First-principles data

crystal & symmetry & system & theory & result \\
\hline
CaF2-type Al$_{2}$Pt(311) surface & - & 10.7 Å slab & r2SCAN & mean distance to the nearest neighbour 2.490 Å; distance between the film's outermost nuclei 9.508 Å; shortest distance between two atoms 2.437 Å \\
In8Al & - & (100) film, about 10 Å thick, with Cd for the outermost In & PBEsol & mean distance to the nearest neighbour 3.057 Å; height between the outermost atoms 7.742 Å; distance from a replaced site to the nearest atom of the rest of the film 3.041 Å \\
ZrTe & - & slab model of the (110) surface, approx. thickness 10 Å, S instead of the outermost Te & PBEsol & mean distance to the nearest neighbour 2.745 Å; height between the outermost atoms 9.179 Å; distance from a replaced site to the nearest atom of the rest of the film 2.519 Å \\
YClBr$_{2}$ & C2/m & nanosheet, 1 layer thick & r²SCAN+D3(BJ) & mean distance to the nearest neighbour 2.722 Å; height between the outermost atoms 3.216 Å; lattice constant a 7.135 Å; lattice constant b 12.01 Å \\